First-principles data

Q: What does DFT (r2SCAN) give for a (103) slab of K18VAs5S24 (space group P-4) (remark: may be polar)?
A: The E_surf is 0.39 J/m².

Q: What does r2SCAN+rVV10 give for BiHg3Se3SBr (space group P63mc)?
A: The atomic volume is 27.5 Å³/atom.

Q: What does a learned potential, on a structure that the potential relaxed and DFT didn't give for Mo3MnRu3B3 (space group P63mc)?
A: The volume after relaxation with a machine-learning interatomic potential instead of DFT is 11.58 Å³/atom, the MLFF formation energy E_form of the MLFF-optimised structure without DFT re-optimisation is -0.232 eV per atom and the machine-learned force field energy above the hull of competing phases (MLFF-optimised geometry, not optimised by DFT) is 86 meV atom⁻¹.

Q: What does DFT (r2SCAN) give for ZrNiCu2 (space group Pmmn)?
A: The ρ is 8.26 g cm⁻³, the energy relative to competing phases is 27 meV atom⁻¹, the crystal binding energy relative to isolated atoms is 4.78 eV per atom and the DOS at E_F is 0.48 per eV per atom.

Q: What does DFT (r2SCAN) give for ScInN (space group P42/m)?
A: The net spin moment is 0.00 μB/atom.

Q: What does r2SCAN+rVV10 give for NbAs3O3 (space group P-1) (spin-restricted)?
A: The calculated bandgap is 0.00 eV.

Q: What does DFT (r2SCAN) give for LiMgCr6GaC3 (space group P2/m)?
A: The ρ is 5.07 g cm⁻³, the energy relative to competing phases is 116 meV atom⁻¹, the crystal binding energy relative to isolated atoms is 4.11 eV per atom and the DOS at E_F is 0.49 per eV per atom.

Task: estimate the DFT (r2SCAN) result for Fe6PdCuAl8 (space group P4/mmm) (remark: the magnetic order is undecided).
Answer: max. atomic moment 2.52 μB, μ_0M 0.27 T, abs((N_↑ − N_↓)/(N_↑ + N_↓)) at E_F 28 % and energy advantage of parallel spin alignment over the best alternative arrangement -67 meV per magnetic atom

Task: estimate the hybrid DFT (HSE06) result for Li4Mn(O2)3 (space group R3c).
Answer: heat of formation -1.26 eV per atom

Task: estimate the r2SCAN+U+rVV10 result for Nb2VO7 (space group P21/c).
Answer: net spin moment 0.00 μB/atom

Q: What does DFT (r2SCAN) give for Hf7Si (space group P-6m2)?
A: The heat of formation is -0.07 eV per atom.

Task: estimate the r2SCAN+rVV10 result for Hf3P4 (space group Amm2).
Answer: net spin moment 0.00 μB/atom

Task: estimate the DFT (r2SCAN) result for MnV11N6H2 (space group Pm).
Answer: net spin moment 0.16 μB/atom

Q: What does DFT (r2SCAN) give for Rb3AgO (space group P63/mmc)?
A: The bulk elastic modulus is 7 GPa.

Task: estimate the r2SCAN+rVV10 result for CuMgAlTe3 (space group C2221).
Answer: ρ 4.75 g cm⁻³, energy relative to competing phases 21 meV atom⁻¹ and crystal binding energy relative to isolated atoms 3.45 eV per atom

Task: estimate the DFT (r2SCAN) result for LuMn2Al4 (space group I4/mmm).
Answer: shear modulus μ 68 GPa and Young's modulus E 161 GPa